Crystal  Space group  Case  Functional  Remark  Result
LiTiIrSi  F-43m  -  r2SCAN  -  mean electronic relative permittivity 16.54; long-wavelength refractive index (mean over directions) 4.067; birefringence (extraordinary less ordinary index) 0.000
Cs3RbCu2AsP  Pm, No. 6  -  PBEsol  doubtful  mean electronic relative permittivity 7.231; long-wavelength refractive index (mean over directions) 2.689
MgTe  P42/mnm, No. 136  at 1.5 GPa  LDA  -  mean electronic relative permittivity 5.441; long-wavelength refractive index (mean over directions) 2.333; birefringence (extraordinary less ordinary index) 0.002
Be4Se3S  Amm2  -  AM05  -  mean electronic relative permittivity 5.643; long-wavelength refractive index (mean over directions) 2.376
BaIBr  Pnma, No. 62  -  PBEsol  -  mean electronic relative permittivity 4.326; long-wavelength refractive index (mean over directions) 2.080
Fr4CuBr3  Cmmm, No. 65  -  r2SCAN  -  mean electronic relative permittivity 2.965; long-wavelength refractive index (mean over directions) 1.722
CsTlInNbTe4  I222, No. 23  -  PBEsol  doubtful  mean electronic relative permittivity 9.647; long-wavelength refractive index (mean over directions) 3.106
CaS3  Aea2, No. 41  -  r2SCAN  doubtful  mean electronic relative permittivity 5.508; long-wavelength refractive index (mean over directions) 2.347